r²SCAN predicts that Cu2 H6 Na3 (space group I4/mmm) has a volume of 10 Å³/atom.

r²SCAN gives Fe14 Mn1 Rh1 (space group Cmmm) an energy of formation of 0.0 eV/atom.

r²SCAN predicts that the (20-1) surface of Rb4OsO4 (space group C2/m) has an adsorption energy of OH by r2SCAN of -0.62 eV, an adsorption energy of OOH by r2SCAN of 2.33 eV and an adsorption energy of OH less that of OOH by r2SCAN of -2.947 eV.

r2SCAN+rVV10 gives the Be1 O1 (100) surface (space group P42/mnm) (atoms: as cut) a semilocal ionisation energy of 6.31 eV and a semilocal electron affinity of -1.69 eV. As measured, Be1 O1 (P63mc) has an electron affinity of 1.5 eV.